Sb in Im-3m by MS2 => density of states N(E) averaged over approximately EF ± 0.2 eV 0.583 states/eV per atom, Fermi velocity averaged over the Fermi surface 15.20 10⁵ m/s, energy relative to the R-3m phase 149.6 meV per atom
FeCoPdCu in Pmmm by GGA-PBE => density of states N(E) averaged over approximately EF ± 0.2 eV 0.791 states/eV per atom, Fermi velocity averaged over the Fermi surface 3.108 10⁵ m/s, spin polarization ratio near the Fermi energy -63.04 %, largest local spin magnetic moment μ_spin 2.888 μ_B
tetragonal SnCuO2 in No. 99 by rVV10 (remark: doubtful) => density of states N(E) averaged over approximately EF ± 0.2 eV 0.359 states/eV per atom
orthorhombic InSn in No. 21 by r²SCAN => density of states N(E) averaged over approximately EF ± 0.2 eV 0.456 states/eV per atom
rhombohedral Hf4NbN5 in No. 166 by r²SCAN => density of states N(E) averaged over approximately EF ± 0.2 eV 0.311 states/eV per atom
MoVC2 in R-3m by GGA-PBEsol => density of states N(E) averaged over approximately EF ± 0.2 eV 0.557 states/eV per atom, Fermi velocity averaged over the Fermi surface 5.154 10⁵ m/s, direction-averaged Drude plasma frequency 6.782 eV, ωp (basal plane) 6.803 eV, Drude plasma energy ħω_p along the c axis 6.738 eV, orientation-averaged ρλ product 6.004 10⁻¹⁶ Ω m²
cubic LiPbTiH6 in No. 216, +2% isotropic strain within the (001) plane by r²SCAN => density of states N(E) averaged over approximately EF ± 0.2 eV 0.331 states/eV per atom, spin polarization ratio near the Fermi energy 75.14 %, largest local spin magnetic moment μ_spin 0.597 μ_B
hexagonal Ni3AgBi in No. 187, cell parameters taken from Ni3InBi by LDA => density of states N(E) averaged over approximately EF ± 0.2 eV 0.756 states/eV per atom
trigonal CrFeCN in No. 156, -2.4% biaxial strain in (0001), no Poisson relaxation by GGA-PBEsol => density of states N(E) averaged over approximately EF ± 0.2 eV 0.656 states/eV per atom, Fermi velocity averaged over the Fermi surface 2.425 10⁵ m/s, spin polarization ratio near the Fermi energy -24.10 %, largest local spin magnetic moment μ_spin 1.077 μ_B
RbLi4La in P6/mmm, -2% uniaxial strain along [0001] by GGA-PBE => density of states N(E) averaged over approximately EF ± 0.2 eV 0.881 states/eV per atom
trigonal Sn4C3Ge in No. 156, pressure: 2 GPa by LDA => density of states N(E) averaged over approximately EF ± 0.2 eV 0.235 states/eV per atom
orthorhombic VWC2 in No. 25, -1.5% isotropic strain within the (001) plane by r²SCAN => density of states N(E) averaged over approximately EF ± 0.2 eV 0.682 states/eV per atom, Fermi velocity averaged over the Fermi surface 3.067 10⁵ m/s, energy difference ΔE with respect to the unstrained lattice 10.70 meV per atom, average in-plane stress (σxx + σyy)/2 (tensile > 0) -11.88 GPa
trigonal Ag3In in No. 164, +2.4% isotropic strain within the (0001) plane by GGA-PBEsol => density of states N(E) averaged over approximately EF ± 0.2 eV 0.284 states/eV per atom, average in-plane stress (σxx + σyy)/2 (tensile > 0) 3.232 GPa
WMo in Cmmm by r²SCAN => density of states N(E) averaged over approximately EF ± 0.2 eV 0.476 states/eV per atom, Fermi velocity averaged over the Fermi surface 8.254 10⁵ m/s
Pd2GeSi in P4mm by GGA-PBEsol => density of states N(E) averaged over approximately EF ± 0.2 eV 0.250 states/eV per atom, Fermi velocity averaged over the Fermi surface 7.511 10⁵ m/s
Hg2SSe in R-3m by rev-vdW-DF2 => density of states N(E) averaged over approximately EF ± 0.2 eV 0.516 states/eV per atom, Fermi velocity averaged over the Fermi surface 5.033 10⁵ m/s
WTi2ZrN4 in P2/m by GGA-PBE => density of states N(E) averaged over approximately EF ± 0.2 eV 0.418 states/eV per atom
trigonal Ga3AlN3P in No. 156 by GGA-PBE => density of states N(E) averaged over approximately EF ± 0.2 eV 0.051 states/eV per atom
PbSrHfNbO6 in F-43m by GGA-PBE => density of states N(E) averaged over approximately EF ± 0.2 eV 0.342 states/eV per atom
trigonal GaAl3As4 in No. 164, -3.6% biaxial strain in (11-20), no Poisson relaxation by LDA => density of states N(E) averaged over approximately EF ± 0.2 eV 0.250 states/eV per atom
trigonal WMoN2 in No. 156 by GGA-PBE => density of states N(E) averaged over approximately EF ± 0.2 eV 0.644 states/eV per atom
cubic Ni2InSb in No. 225, pressure: 8 GPa by GGA-PBEsol => density of states N(E) averaged over approximately EF ± 0.2 eV 0.473 states/eV per atom, Fermi velocity averaged over the Fermi surface 4.719 10⁵ m/s
tetragonal Ca2LaCP in No. 99, pressure: 4 GPa by GGA-PBEsol => density of states N(E) averaged over approximately EF ± 0.2 eV 0.324 states/eV per atom
hcp Ru in P63/mmc, at 5 GPa by LDA => density of states N(E) averaged over approximately EF ± 0.2 eV 0.764 states/eV per atom, Fermi velocity averaged over the Fermi surface 6.812 10⁵ m/s
EuAg3Hg2 in Cmmm by GGA-PBEsol (remark: doubtful) => density of states N(E) averaged over approximately EF ± 0.2 eV 0.812 states/eV per atom, spin polarization ratio near the Fermi energy 43.69 %
tetragonal Cr2Fe2C in No. 123, +1% strain applied along the [001] axis by rev-vdW-DF2 (remark: doubtful: the average over energy may be far from the value at the Fermi level itself, and can even change the other way) => density of states N(E) averaged over approximately EF ± 0.2 eV 0.910 states/eV per atom
tetragonal Pb2RuTiO6 in No. 87 by LDA => density of states N(E) averaged over approximately EF ± 0.2 eV 0.563 states/eV per atom, largest local spin magnetic moment μ_spin 0.001 μ_B
B2 ScCd in No. 221 by GGA-PBEsol => density of states N(E) averaged over approximately EF ± 0.2 eV 1.054 states/eV per atom, Fermi velocity averaged over the Fermi surface 3.301 10⁵ m/s, direction-averaged Drude plasma frequency 4.167 eV, orientation-averaged ρλ product 11.23 10⁻¹⁶ Ω m²
orthorhombic Co2GeSi in No. 31 by MS2 => density of states N(E) averaged over approximately EF ± 0.2 eV 0.245 states/eV per atom, spin polarization ratio near the Fermi energy 8.19 %, largest local spin magnetic moment μ_spin 0.570 μ_B
Pd5InAs in P4/mmm, -1.5% biaxial strain in the (001) plane by LDA => density of states N(E) averaged over approximately EF ± 0.2 eV 0.146 states/eV per atom
Ga6SSe2Te6, 2D sheet by PBE+D3(BJ) => density of states N(E) averaged over approximately EF ± 0.2 eV 0.325 states/eV per atom
monoclinic CrFeBr4 in No. 8 by vdW-DF2 => density of states N(E) averaged over approximately EF ± 0.2 eV 0.639 states/eV per atom, spin polarization ratio near the Fermi energy -53.29 %, largest local spin magnetic moment μ_spin 3.949 μ_B